DFT results

When Sr6AlFeO2 (space group Fm-3m) (uniaxial strain ε = -1% along [111]) is calculated with r²SCAN (remark: doubtful), the tension-positive uniaxial stress is -0.709 GPa.

We ran PET-OMat-S (machine-learned potential) on Rb2HfCl2I4 (space group C2/m) (under uniaxial strain of +1% in the [100] direction, other dimensions fixed) and found that its tension-positive uniaxial stress is 0.147 GPa.

We ran rVV10 on Ti2Sn3S7Se3 (space group P3m1) (uniaxial strain ε = +1.5% along [11-20]) and found that its tension-positive uniaxial stress is 1.422 GPa.

When Mg3Cd3Se5Te (space group P3m1) (-2.4% uniaxial strain along [0001]) is calculated with LDA, the tension-positive uniaxial stress is -1.276 GPa.

When HfGeO4 (space group I41/a) (+2.4% uniaxial strain along [100], other dimensions held) is calculated with PBEsol, the tension-positive uniaxial stress is 9.668 GPa.

When WRu4Al3 (space group I4/mmm) (under uniaxial strain of -2.25% in the [100] direction, other dimensions fixed) is calculated with MACE-MPA-0 (machine-learned potential), the tension-positive uniaxial stress is -11.41 GPa.

We ran r²SCAN on delafossite PdCoO2 (space group R-3m) (+1.5% uniaxial strain along [0001], other dimensions held) and found that its tension-positive uniaxial stress is 8.437 GPa.

When Co2PdPt5 (space group I4/mmm) (uniaxial strain ε = +2.4% along [001]) is calculated with EAM (force field), the tension-positive uniaxial stress is 3.773 GPa.

We ran HSE12+SOC on double perovskite MgLa2GeO6 (uniaxial strain ε = +1% along [11-20]) and found that its tension-positive uniaxial stress is 2.526 GPa.

When VCo3Al2 (space group P4/mmm) (uniaxial strain ε = +1.2% along [001]) is calculated with HSE06 (remark: doubtful), the tension-positive uniaxial stress is 3.946 GPa.

When MnIr2 (space group Cmmm) (uniaxial strain ε = +2.4% along [010]) is calculated with PBEsol (remark: doubtful: two programs disagree under PBEsol), the tension-positive uniaxial stress is 6.545 GPa.

We ran LDA on 2H-MoTe2 (space group P63/mmc) (-1% uniaxial strain along [0001]) and found that its tension-positive uniaxial stress is -0.569 GPa.

We ran PBEsol+D3(BJ) on Al2BP2As (space group I-4m2) (under uniaxial strain of +2% in the [100] direction, other dimensions fixed) and found that its tension-positive uniaxial stress is 3.424 GPa.

We ran SCAN+rVV10 on alpha-SnS (space group Pnma) (uniaxial strain ε = -2.25% along [010]) and found that its tension-positive uniaxial stress is -1.170 GPa.

When NaIrF6 (space group R-3) (uniaxial strain ε = +1.5% along [1-100]) is calculated with r²SCAN, the tension-positive uniaxial stress is 0.150 GPa.

When CdAs2 (space group I4_122) (uniaxial strain ε = -1.5% along [110]) is calculated with TM, the tension-positive uniaxial stress is -0.962 GPa.

When SrHgSi (space group P6_3/mmc) (uniaxial strain ε = +0.8% along [0001]) is calculated with r²SCAN (remark: doubtful: the k-mesh, or the interpolation on it, may be too coarse), the tension-positive uniaxial stress is 0.508 GPa.

When Mg2Sc2MoWO8 (space group C2/m) (+1.5% uniaxial strain along [010]) is calculated with PBEsol (remark: not the ground state), the tension-positive uniaxial stress is 3.056 GPa.

When Sc5Co4Ni (space group P4/mmm) (+1.6% uniaxial strain along [100]) is calculated with HSE06, the tension-positive uniaxial stress is 2.367 GPa.